Task: estimate the PBE result for GeSi5N8 in Pm (uniaxially strained by +2% along [100], zero transverse strain) (remark: doubtful).
Answer: strain energy per atom 4.757 meV per atom

Q: What does WC give for Ba2H3NO6 in P-62m (+3.6% biaxial strain in the (0001) plane, other dimensions held)?
A: The strain energy per atom is 12.19 meV per atom and the average in-plane normal stress (+ tensile, − compressive) is 3.929 GPa.

Q: What does EAM (force field) give for WRe in Cmmm (+2% biaxial strain parallel to (100))?
A: The strain energy per atom is 14.68 meV per atom and the average in-plane normal stress (+ tensile, − compressive) is 7.934 GPa.

Q: What does r2SCAN give for KLaTi2O6 in Amm2 (+1% biaxial strain parallel to (001))?
A: The strain energy per atom is 2.783 meV per atom and the average in-plane normal stress (+ tensile, − compressive) is 3.705 GPa.

Task: estimate the PW91 result for chalcopyrite copper gallium telluride (+1.6% biaxial strain parallel to (001)).
Answer: strain energy per atom 3.115 meV per atom and average in-plane normal stress (+ tensile, − compressive) 1.039 GPa

Task: estimate the SevenNet-0 (machine-learned potential) result for BaSrRu2O6 in P4/mmm (uniaxially strained by +2% along [110], zero transverse strain).
Answer: strain energy per atom 3.319 meV per atom and σ (uniaxial, tension positive) 4.038 GPa

Task: estimate the rigid-ion Morse (force field) result for Zr2GeSiO8 in I-4 (-1.2% uniaxial strain along [110]).
Answer: strain energy per atom 1.710 meV per atom and σ (uniaxial, tension positive) -4.491 GPa

Q: What does PET-OMat-S (machine-learned potential) give for Ni4Hg3Sn3 in P2/m (+1.5% biaxial strain parallel to (001))?
A: The strain energy per atom is 3.305 meV per atom and the average in-plane normal stress (+ tensile, − compressive) is 1.884 GPa.

Task: estimate the EAM (force field) result for CoAg2Al in P3m1 (uniaxially strained by +1.5% along [11-20], zero transverse strain).
Answer: strain energy per atom 1.985 meV per atom and σ (uniaxial, tension positive) 2.637 GPa

Task: estimate the PBEsol result for NiPt in P-6m2 (uniaxial [0001] strain of +2.4%) (remark: doubtful).
Answer: strain energy per atom 6.114 meV per atom

Q: What does PBE give for ZnHgSeTe in Pmm2 ((001) biaxial strain, ε_∥ = +4.5%, ε_⊥ = 0)?
A: The strain energy per atom is 31.14 meV per atom and the average in-plane normal stress (+ tensile, − compressive) is 3.399 GPa.

Task: estimate the MACE-MPA-0+D3(BJ) (machine-learned potential) result for MoSSe in P-3m1 (-3% biaxial strain parallel to (0001)).
Answer: strain energy per atom 32.98 meV per atom and average in-plane normal stress (+ tensile, − compressive) -9.767 GPa

Q: What does PET-OMAD-S (machine-learned potential) give for rock-salt sodium hydride ((001) biaxial strain, ε_∥ = -2.25%, ε_⊥ = 0)?
A: The strain energy per atom is 2.399 meV per atom and the average in-plane normal stress (+ tensile, − compressive) is -1.298 GPa.

Task: estimate the PET-OMat-S+D3(BJ) (machine-learned potential) result for Cd2ZnSTe2 in Imm2 (-1% biaxial strain parallel to (001)).
Answer: strain energy per atom 0.787 meV per atom and average in-plane normal stress (+ tensile, − compressive) -0.460 GPa

Task: estimate the PBEsol result for CdPbSSe in R3m (-0.8% biaxial strain parallel to (0001)).
Answer: strain energy per atom 0.971 meV per atom and average in-plane normal stress (+ tensile, − compressive) -0.747 GPa

Task: estimate the GFN1-xTB (tight binding) result for GeSi4 in R3m (uniaxially strained by +2% along [0001], zero transverse strain).
Answer: strain energy per atom 4.158 meV per atom and σ (uniaxial, tension positive) 2.910 GPa